Computed values

crystal; space group; method; result
CoPt4; I4/mmm; r2SCAN meta-GGA; "density ρ 19.18 g/cc; energy relative to the most stable decomposition products 31 meV per atom; E_coh per atom 5.57 eV/atom; total DOS at the Fermi energy 1.04 per eV per atom"
Ag2ZnGeTe4; I-4; r2SCAN meta-GGA; "density ρ 5.87 g/cc; energy relative to the most stable decomposition products -11 meV per atom; E_coh per atom 2.74 eV/atom"
Sm3AuO6; P-1; r2SCANh; "density ρ 8.60 g/cc; energy relative to the most stable decomposition products -13 meV per atom"
Ti4Rh7Si6; Im-3m; r2SCAN meta-GGA; "density ρ 7.46 g/cc; energy relative to the most stable decomposition products 47 meV per atom; E_coh per atom 5.92 eV/atom; total DOS at the Fermi energy 0.34 per eV per atom"
Na8Sn3; R-3m; r2SCAN meta-GGA; "density ρ 2.98 g/cc; energy relative to the most stable decomposition products 2 meV per atom; E_coh per atom 1.91 eV/atom; total DOS at the Fermi energy 0.28 per eV per atom"
Ba2Mo3O10; C2/m; r2SCAN+U; "density ρ 5.88 g/cc; energy relative to the most stable decomposition products 90 meV per atom"
Pt3GaB; Cmcm; r2SCAN meta-GGA; "density ρ 15.93 g/cc; energy relative to the most stable decomposition products 74 meV per atom; E_coh per atom 5.59 eV/atom; total DOS at the Fermi energy 0.14 per eV per atom"
Ca2Cu2Ga; Immm; r2SCAN meta-GGA; "density ρ 4.49 g/cc; energy relative to the most stable decomposition products -7 meV per atom; E_coh per atom 3.26 eV/atom; total DOS at the Fermi energy 0.42 per eV per atom"